Au$_{8}$Ag$_{3}$Al$_{2}$(010) surface (space group Cmmm), 7.5 Å film
functional: DFT-PBEsol
E$_{surf}$: 1.23 J/m^2

TiCrAlC (space group P-6m2), (11-20) surface, 5.8 Å film
functional: r2SCAN+rVV10
E$_{surf}$: 2.76 J/m^2

HfTiMo2N4 (space group C2/m), (010) surface, 7.2 Å film
functional: DFT-HSE06
remark: doubtful: it includes the strain energy of another functional's geometry
E$_{surf}$: 2.43 J/m^2

Ti$_{3}$Cu$_{2}$(110) surface (space group I4/mmm), 8.7 Å film
functional: DFT (LDA)
remark: doubtful: it includes the strain energy of another functional's geometry
E$_{surf}$: 1.98 J/m^2

Nb$_{2}$W$_{2}$Mo(010) surface (space group Fmm2), 6.8 Å film
functional: DFT-HSE06
remark: doubtful: it includes the strain energy of another functional's geometry
E$_{surf}$: 3.20 J/m^2

MgGa$_{2}$(110) surface (space group I4/mmm), 4.3 Å film
functional: r2SCAN+SOC
E$_{surf}$: 0.60 J/m^2

Cs$_{2}$Al$_{2}$P$_{2}$S(010) surface (space group C2/m), 4.0 Å film
functional: DFT-r2SCAN
E$_{surf}$: 0.42 J/m^2

K$_{2}$TlCl$_{3}$(001) surface (space group Immm), 13.3 Å film
functional: HISS
remark: doubtful: it includes the strain energy of another functional's geometry
E$_{surf}$: 0.26 J/m^2

Ti$_{6}$Ga$_{2}$As(10$\bar{1}$0) surface (space group P$\bar{6}$2m), 18.1 Å film
functional: DFT-r2SCAN
E$_{surf}$: 2.29 J/m^2

NaCuF$_{3}$(001) surface (space group Pnma), 8.1 Å film
functional: PBEsol+U
remark: doubtful: it includes the strain energy of another functional's geometry
E$_{surf}$: 0.39 J/m^2

CaMg2S3 (space group Immm), (010) surface, 8.1 Å film
functional: PET-OMat-S (machine-learned potential)
E$_{surf}$: 0.36 J/m^2

Zr$_{4}$AsN$_{2}$S(11$\bar{2}$0) surface (space group P$\bar{6}$m2), 5.1 Å film
functional: DFT-HSE06
remark: doubtful: it includes the strain energy of another functional's geometry
E$_{surf}$: 1.65 J/m^2

FePt$_{5}$(10$\bar{1}$0) surface (space group P$\bar{6}$2m), 16.5 Å film
functional: HSE03
remark: doubtful: it includes the strain energy of another functional's geometry
E$_{surf}$: 2.09 J/m^2

BeHgS$_{2}$(100) surface (space group Pmn2$_{1}$), 3.7 Å film
functional: DFT (LDA)
remark: doubtful: it includes the strain energy of another functional's geometry
E$_{surf}$: 0.52 J/m^2

Mg$_{2}$Cd$_{3}$STe$_{4}$(010) surface (space group Cm), 4.5 Å film
functional: DFT-PBEsol
E$_{surf}$: 0.29 J/m^2

Co$_{2}$Ni(001) surface (space group I4$_{1}$/amd), 15.5 Å film
functional: MEAM (force field)
E$_{surf}$: 1.95 J/m^2

NiCu$_{5}$(11$\bar{2}$0) surface (space group P$\bar{3}$m1), 5.0 Å film
functional: DFT-HSE06
remark: doubtful: it includes the strain energy of another functional's geometry
E$_{surf}$: 1.55 J/m^2

In2Ga3PSb4 (space group R3m), (11-20) surface, 6.5 Å film
functional: DFT-HSE06
remark: doubtful: it includes the strain energy of another functional's geometry
E$_{surf}$: 0.43 J/m^2

LiSrAs(010) surface (space group Pnma), 6.7 Å film
functional: r2SCAN+rVV10
E$_{surf}$: 0.84 J/m^2

ordered Sc$_{0.75}$Ga$_{0.25}$N(010) surface (space group C2/m), 7.8 Å film
functional: PET-MAD-S 1.6 (machine-learned potential)
E$_{surf}$: 2.82 J/m^2

Ca$_{4}$SnP(101) surface (space group P4/mmm), 4.1 Å film
functional: r2SCAN+SOC
remark: doubtful: it includes the strain energy of another functional's geometry
E$_{surf}$: 0.54 J/m^2

In$_{2}$Al$_{2}$PSb$_{3}$(010) surface (space group Cm), 8.7 Å film
functional: DFT-r2SCAN
E$_{surf}$: 0.55 J/m^2

ordered W$_{0.625}$Mo$_{0.375}$(110) surface (space group P4/mmm), 6.7 Å film
functional: PET-OMat-S (machine-learned potential)
E$_{surf}$: 3.08 J/m^2

CrCoPt$_{2}$(100) surface (space group I4/mmm), 3.7 Å film
functional: SevenNet-0 (machine-learned potential)
remark: not the ground state
E$_{surf}$: 1.90 J/m^2

FeCo$_{4}$(10$\bar{1}$1) surface (space group P$\bar{3}$m1), 8.5 Å film
functional: DFT-PBEsol
E$_{surf}$: 2.81 J/m^2

Ga$_{4}$AlP$_{3}$As$_{2}$(11$\bar{2}$0) surface (space group R3m), 3.9 Å film
functional: DFT-HSE06
E$_{surf}$: 0.61 J/m^2

Ba$_{2}$CoN$_{2}$(010) surface (space group C2/m), 11.2 Å film
functional: DFT-PBEsol
E$_{surf}$: 0.57 J/m^2

Ti$_{3}$In(100) surface (space group I4/mmm), 8.0 Å film
functional: DFT (LDA)
remark: doubtful: it includes the strain energy of another functional's geometry
E$_{surf}$: 1.99 J/m^2

ScPtAg(100) surface (space group P4/nmm), 8.7 Å film
functional: DFT-PBEsol
E$_{surf}$: 1.67 J/m^2

AlGaN2 (space group P3m1), (11-20) surface, 4.7 Å film
functional: WC
remark: doubtful: it includes the strain energy of another functional's geometry
E$_{surf}$: 2.36 J/m^2

NbVO$_{5}$(010) surface (space group P2$_{1}$/m), 3.7 Å film
functional: DFT-HSE06
E$_{surf}$: 0.51 J/m^2

ZrTa2WC4 (space group I-4m2), (100) surface, 4.5 Å film
functional: r2SCAN+SOC
remark: doubtful: it includes the strain energy of another functional's geometry
E$_{surf}$: 1.52 J/m^2